Simulation summary

crystal; case; theory; remark; result
lanthanum-doped wurtzite ZnO (4.17% of the cation sites) with 2.08% compensating cation vacancies; 0 GPa, Zn45La2O48 quasirandom supercell, single configuration; LDA; not checked against measurements; "static relative permittivity ε_r normal to c at constant strain 11.39; static dielectric constant parallel to c at constant strain, ε_∥^S 11.27"
Si(100)-(2×1) passivated with one H per dimer atom (two per dimer); etch step (*Si)2(*SiH)SiH + H2O2(g) → (*Si)2SiH(OH) + *SiH(OH) (H2O2 breaking the Si-Si dimer bond), 1.18 nm² supercell; HSE06-D3(BJ)//r2SCAN+rVV10; "r2SCAN+rVV10 missed its lab check on barriers; a higher saddle may lie on the way; a lower path may exist; other bonds change too; the etchant has already bound at the start; the saddle may be that of another motion"; "E_a (relative to an intermediate) 1.98 eV; E_TS − E_separated reactants 1.11 eV"
CuI(110) surface; top Cu atom (originally bonded to 3 I) carrying 1 CO, 1.52 nm² supercell; r2SCAN+rVV10; -; "q_Bader(Cu) 0.52 e; overall QTAIM (Bader) charge of the ligands -0.11 e; outward relaxation of the Cu atom 0.84 Å; minimum bond length of the Cu atom to the surface 2.63 Å; no. of Cu-surface bonds left 3"
amorphous In-Ga oxide (In:Ga = 3:1); "In atom (with a share of the trapped electrons; neighbours O at 2.12, 2.16, 2.17, 2.20 and 2.47 Å; nearest metal Ga at 2.77 Å; 3.69 Å from the defect) at an O vacancy holding one H (charge -1; as H on metal; the missing O was bonded to 3 In and 1 Ga; nearest metals In at 2.1 Å, Ga at 2.2 Å, In at 2.5 Å, In at 2.7 Å and In at 3.7 Å)"; r2SCAN; "a learned potential made the glass; it may ionize in a larger cell; metals trap two of the electrons, and in HSE06 such forms are almost never as stable as charge +1"; gain ΔN_s in sphere-integrated s-state occupation, referenced to the same atom in the defect-free system 0.05
interstitial O atom in the vicinity of the a-HfO2/a-InGaZnO4 interface; 0.5 Å into the amorphous HfO2 from interface 1, bonded to 1 Hf + 1 O + 1 Zn at charge 0, bonded to 1 Hf + 1 In + 1 Zn at charge -2; HSE06; "one site in one model; a metastable level; includes a wider rearrangement of the stack; not converged with the cell's size; its depth differs with its charge; this method missed its lab check"; "trap energy E_T − E_V for the -1/-2 transition, with respect to the a-InGaZnO4 valence band 1.37 eV; trap level (-1/-2) below E_C of a-InGaZnO4 1.26 eV; trap energy E_T − E_V for the -1/-2 transition, with respect to the a-HfO2 valence band 1.09 eV; trap level (-1/-2) below E_C of a-HfO2 4.47 eV"
atomic H adsorbed on Al-terminated θ-CuAl2(001) precovered with 10.9 F per nm²; supercell area of 1.46 nm²; rev-vdW-DF2; "the surface itself rearranges; the layer has a lower arrangement that the search missed; the search may have missed a lower arrangement of the layer; may include a further rebuilding of the surface"; d_min(H–Al), adsorbate H to surface Al 1.69 Å
amorphous In-Ga-Zn-O (In:Ga:Zn = 2:1:1); "Ga atom (bonded to 5 O; 2.85 Å from the defect) at interstitial H (charge -1; as H on metal; nearest metals Zn at 1.6 Å, Zn at 1.7 Å, In at 2.6 Å, Ga at 2.9 Å and Zn at 3.2 Å)"; r2SCAN; "not checked against measurements; a learned potential made the glass; usually not the lowest form at this charge; includes a lasting rearrangement of the glass; without the cell's charged background, about 0.2 eV higher per unit of positive charge; with the core hole its sign may differ"; "Ga 1s binding energy shift without final-state effects, relative to the Ga average in the defect-free film -0.10 eV; Ga 1s BE shift (initial state only, same atom, defective minus pristine) -0.27 eV"
CHCC* dissociation into CH* and C2* on Mo(110); -; RPBE//rev-vdW-DF2; not checked against measurements; reaction energy at infinite separation of the adsorbed species -0.89 eV
interstitial O in a stack of amorphous HfO2 sandwiched between TaN(001) electrodes; 1.9 angstrom from the electrode's outer atomic plane at interface no. 2, 8.0×10¹³ per square centimetre; r2SCAN; one site in one model; "number of electrons transferred from the defect to the electrode (Bader) -1.11; minimum bond length at the O atom (O–Hf bond) 2.03 Å; Bader partial charge of O -1.32 e"
the reaction CH3CH2CH2* → CH3CH2CH* + H* on Si/Ti-terminated C54-TiSi2(131) (axes a < b < c); -; rev-vdW-DF2; -; "stretched C-H bond length in the TS geometry (bond breaking) 1.94 Å; imaginary frequency of the transition state (magnitude, rigid slab) 309 cm^-1; total net Bader charge of the adsorbed species in the TS geometry -1.45 e; zero-point energy contribution to the forward activation barrier -0.16 eV"
the gas-phase reaction Fe(CO)4(NH3) → Fe(CO)4 + NH3; -; r2SCAN-D4//PBE0-D3(BJ); "this method missed its lab check; a ground state's spin is unsure"; enthalpy of bond dissociation at 298 K 111.1 kJ/mol
one additional F atom incorporated in an amorphous Ti35Al15N50 matrix; average over simulation cells; r2SCAN; "not checked against measurements; the glass itself settled at a saddle, which makes this unsure; a most stable site has a host atom moved to another place, and a lower one may have been missed; a learned potential made the glass"; zero-point correction to the activation energy of diffusion -0.01 eV
bare monoclinic ZrO2(-111); ordered monolayer of the alcohol C18H38O (R-OH → RO* + H*, R = octadecyl, H* on a surface anion), 4.51 molecules per nm², 2 per cell; optB88-vdW on rev-vdW-DF2 geometries; "not checked against measurements; protons moved, so the layer isn't quite the equation's product"; energy change per molecule on reaction of the gas with the uncoated surface (negative if energy is released) -3.38 eV
SiCl2 adsorbed on Ti5Si3(0001) exposing both Si and Ti atoms; -; detailed balance with unit sticking on rev-vdW-DF2; "this method missed its lab check on binding energies; the program warned about an electronic state; some starts fell apart, so it may be short-lived"; "log10 k_des (s⁻¹) at 200 °C -19.8; log10 k_des (s⁻¹) at 300 °C -13.3; log10 k_des (s⁻¹) at 400 °C -8.8"
H-terminated Si0.5Ge0.5(100)-(2×1) (one H per dimer atom); "band of the bend of GeH bonded to Ge and two Si (mixed with the bend of GeH bonded to two Ge and Si; 4 modes per cell), 1.2 nm² surface cell"; PBEsol; one random arrangement of the alloy; intensity-weighted mean harmonic frequency 531 cm^-1
amorphous In-Zn oxide (In:Zn = 1:2); "O atom (of a hydroxyl; neighbours Zn at 2.04 Å (which has 4 O), In at 2.17 Å (6 O), In at 2.24 Å (5 O); H at 0.979 Å; 0.98 Å from the defect) at interstitial H (charge +1; as a hydroxyl; nearest metals Zn at 2.5 Å, In at 2.5 Å, In at 2.7 Å, In at 2.7 Å and In at 2.8 Å)"; LAK ΔSCF on r2SCAN geometries; "a learned potential made the glass; without the cell's charged background, about 0.2 eV higher per unit of positive charge"; core-electron binding energy shift ΔCEBE of O 1s from the O mean in the defect-free film 1.97 eV